Computed values

DFT (r2SCAN) run on Nb3Fe8Ga intermetallic [#156] finished: states at the Fermi level per eV per atom of its element (Nb 4d) = 1.16, states at the Fermi level per eV per atom of its element (Fe 3d) = 0.59, states at the Fermi level per eV per atom of its element (Ga 4s) = 0.024, states at the Fermi level per eV per atom of its element (Ga 4p) = 0.25
DFT (r2SCAN) run on Sc6Ru5Pt [Immm] finished: states at the Fermi level per eV per atom of its element (Sc 3d) = 0.43, states at the Fermi level per eV per atom of its element (Ru 4d) = 0.37, states at the Fermi level per eV per atom of its element (Pt 5d) = 0.11
DFT (r2SCAN) run on ruthenium gallium arsenide Ru2GaAs [#123] finished: states at the Fermi level per eV per atom of its element (Ru 4d) = 0.29, states at the Fermi level per eV per atom of its element (Ga 4s) = 0.022, states at the Fermi level per eV per atom of its element (Ga 4p) = 0.079, states at the Fermi level per eV per atom of its element (As 4s) = 0.075, states at the Fermi level per eV per atom of its element (As 4p) = 0.10
DFT (r2SCAN) run on Ti5Ga11 intermetallic [#99] finished: states at the Fermi level per eV per atom of its element (Ti 3d) = 0.72, states at the Fermi level per eV per atom of its element (Ga 4s) = 0.021, states at the Fermi level per eV per atom of its element (Ga 4p) = 0.091